DFT results

Ru(EtCp) adsorbed on Ru(10-15) by RPBE//rev-vdW-DF2 (remark: the same calculation in rev-vdW-DF2 missed its lab check) => formation energy (against Ru(s), CH4(g) and H2(g)) 6.80 eV
CH2C(O)O on O-precovered Ir(111) (9.7 O/nm²), A = 1.03 nm² by rev-vdW-DF2 (remark: this method missed its lab check on clean surfaces; the layer rearranges into a higher form than its reference, and a lower one may exist; the search may have missed a lower arrangement of the layer) => formation energy (against CH4(g), H2O(g) and H2(g)) 3.44 eV, change in adsorption energy from the clean surface (positive if weaker) 1.16 eV
AlI2 adsorbed on the Cu(111) surface by optB88-vdW//rev-vdW-DF2 (remark: the same calculation in rev-vdW-DF2 missed its lab check) => formation energy (against Al(s), HI(g) and H2(g)) -3.50 eV
CH2CH adsorbed on Al-terminated θ-CuAl2(001) by RPBE//rev-vdW-DF2 (remark: the same calculation in rev-vdW-DF2 missed its lab check) => formation energy (against CH4(g) and H2(g)) 1.92 eV
Ti(cyclo[CCHCHCHCH])Cp adsorbed on Si-terminated TiSi(210) (axes b < c < a) by RPBE//rev-vdW-DF2 (remark: the same calculation in rev-vdW-DF2 missed its lab check) => formation energy (against Ti(s), CH4(g) and H2(g)) 12.02 eV
low-density amorphous InGaZnO4 (mass density 4.75 g/cm³) containing an O_i defect, site with a peroxide configuration at q = 0, one O bonded to two In (2.17, 2.25 Å), the other to Zn (2.09 Å) and In (2.16 Å), E_F at the CBM, referenced to ½O2 by DD-PBE0 (remark: a learned potential made the glass; not checked against measurements, and a related check on crystals missed; a single hole may be bound too weakly; one site in one model; includes a lasting rearrangement of the glass) => formation energy (charge -1) -0.56 eV
AlH adsorbed on the W(110) surface by r2SCAN+rVV10//rev-vdW-DF2 (remark: the same calculation in rev-vdW-DF2 missed its lab check) => formation energy (against Al(s) and H2(g)) -1.10 eV
Al(N(CH3)2)Cp adsorbed on Al/Rh-terminated RhAl(110) by optB88-vdW//rev-vdW-DF2 (remark: the same calculation in rev-vdW-DF2 missed its lab check) => formation energy (against Al(s), CH4(g), NH3(g) and H2(g)) 4.74 eV
O interstitial in amorphous In-Ga-O (In:Ga = 1:5), averaged over sites, Fermi level at E_C, chemical potential from ½O2 by HISS (remark: a learned potential made the glass; not checked against measurements, and a related check on crystals missed) => formation energy (charge 0) 0.98 eV, formation energy (charge -2) -2.53 eV
cyclic CCCHCHCH adsorbed on the Mo(110) surface by RPBE//rev-vdW-DF2 (remark: the same calculation in rev-vdW-DF2 missed its lab check) => formation energy (against CH4(g) and H2(g)) 5.71 eV
substitutional nitrogen impurity (N_O) in amorphous In-Ga-Zn-O of composition In:Ga:Zn = 3:2:1, oxygen position formerly bound to gallium (1.97 Å) and indium (2.12, 2.19, 2.22 Å), electron chemical potential at the CBM, atomic references ½N2 and ½O2 by DFT-r2SCAN (remark: a learned potential made the glass; not checked against measurements, and a related check on crystals missed; one site in one model) => formation energy (charge +1) 5.76 eV, formation energy (charge -1) 4.42 eV
adsorbed RuO(OH) on Al-terminated RuAl(100) by optB88-vdW//rev-vdW-DF2 (remark: the same calculation in rev-vdW-DF2 missed its lab check) => formation energy (against Ru(s), H2O(g) and H2(g)) -0.90 eV
SiH2I on the Ni/Si-terminated NiSi(010) surface (b < a < c setting) by optB88-vdW//rev-vdW-DF2 (remark: the same calculation in rev-vdW-DF2 missed its lab check) => formation energy (against SiH4(g), HI(g) and H2(g)) -1.85 eV
cyclic CCCH2CHCHCHCH2CH adsorbed on the Rh(211) surface by RPBE//rev-vdW-DF2 (remark: the same calculation in rev-vdW-DF2 missed its lab check) => formation energy (against CH4(g) and H2(g)) 9.80 eV
F interstitial in amorphous In-Zn-O (In:Zn = 1:2), site of a threefold-coordinated fluoride anion at charge -1, F bound to Zn at 1.98 and 2.03 Å and In at 2.22 Å, E_F at the bottom of the conduction band, ½F2 reference by DFT-r2SCAN (remark: a learned potential made the glass; not checked against measurements; one site in one model) => formation energy (charge -1) -2.85 eV
interstitial O in amorphous In-Zn oxide (In:Zn = 1:3), at a site where it rests at charge 0 as a peroxide ion, with O bonded to Zn at 2.06 Å, Zn at 2.06 Å, In at 2.40 Å, and O bonded to Zn at 1.96 Å, Zn at 2.16 Å, Zn at 2.24 Å, Fermi level at the conduction band minimum, against ½O2 by DFT-r2SCAN (remark: a learned potential made the glass; not checked against measurements, and a related check on crystals missed; a single hole may be bound too weakly; one site in one model; a lower form of another sort isn't counted; the holes would rather be in the valence band) => formation energy (charge -1) 0.91 eV